TiP2O7 (Pa-3): calculated and measured properties

Lattice constant a
- calculated, PBEsol: 8.163 Å
- experiment: 7.8 Å (K6_1)
- experiment: 7.82 Å (K6_1 type)